First-principles data

We ran optPBE-vdW on the (111) Zr6In2N surface [Fm-3m] (15.4 Å film) and found that its average DOS within approximately ±0.2 eV of the Fermi level is 1.298 states/eV per atom.

When the (100) Ir4Al surface [I4/m] (9.0 Å film) is calculated with r2SCAN+SOC, the average DOS within approximately ±0.2 eV of the Fermi level is 0.836 states/eV per atom.

We ran HSE12s on the (100) Pt4Ni3Ga surface [I4/mmm] (9.6 Å film) (remark: doubtful: the cells may be in different spin or electronic states, so their differences needn't come from the stated change) and found that its average DOS within approximately ±0.2 eV of the Fermi level is 0.232 states/eV per atom, its spin polarization P close to the Fermi level is -9.93 % and its highest spin magnetic moment among all atomic sites is 1.687 μB.

We ran HISS on the (0001) Ta5Mo2 surface [R-3m] (6.5 Å film) and found that its average DOS within approximately ±0.2 eV of the Fermi level is 1.043 states/eV per atom.

When a (100) slab of In2Te (about 9 Å thick, with Tl for the outermost In) is calculated with SOGGA, the average DOS within approximately ±0.2 eV of the Fermi level is 0.415 states/eV per atom.

We ran MGGAC on a (10-10) film of Mg5Bi (about 8 Å thick ({11-20} on the underlying hexagonal axes)) and found that its average DOS within approximately ±0.2 eV of the Fermi level is 0.358 states/eV per atom.

We ran DFT-r2SCAN on the (110) TaNb4CN4 surface [I4mm] (8.8 Å film) and found that its average DOS within approximately ±0.2 eV of the Fermi level is 0.440 states/eV per atom.

When the (010) NiPS surface [P21/c] (10.9 Å film) is calculated with DFT-r2SCAN, the average DOS within approximately ±0.2 eV of the Fermi level is 0.338 states/eV per atom.

We ran OFR2 on TiNbMnRu [F-43m] and found that its average DOS within approximately ±0.2 eV of the Fermi level is 0.309 states/eV per atom and its ⟨vF⟩ is 4.300 10⁵ m/s.

When Ta3Al2 [P4/mbm] is calculated with r2SCAN+SOC, the average DOS within approximately ±0.2 eV of the Fermi level is 0.298 states/eV per atom.

We ran N12 on Hf2ZrN [Cmmm] and found that its average DOS within approximately ±0.2 eV of the Fermi level is 0.463 states/eV per atom and its ⟨vF⟩ is 3.830 10⁵ m/s.

We ran DFT-PBEsol on a (101) slab of CrAl4 (about 12 Å thick ({215} on the underlying tetragonal axes), with Ga for the outermost Al) and found that its average DOS within approximately ±0.2 eV of the Fermi level is 0.562 states/eV per atom and its highest spin magnetic moment among all atomic sites is 2.141 μB.

We ran DFT-r2SCAN on CaLaSi2 [Cmcm] and found that its average DOS within approximately ±0.2 eV of the Fermi level is 0.484 states/eV per atom.

When the (100) Sc2PdSi2 surface [P4/mbm] (9.5 Å film) is calculated with DFT (LDA), the average DOS within approximately ±0.2 eV of the Fermi level is 0.689 states/eV per atom.

We ran DFT-PBEsol on the (110) RuPtNi2 surface [P4/mmm] (11.2 Å film) and found that its average DOS within approximately ±0.2 eV of the Fermi level is 1.347 states/eV per atom.

We ran DFT-PBEsol on the (001) V2Rh3 surface [Immm] (13.7 Å film) and found that its average DOS within approximately ±0.2 eV of the Fermi level is 1.113 states/eV per atom.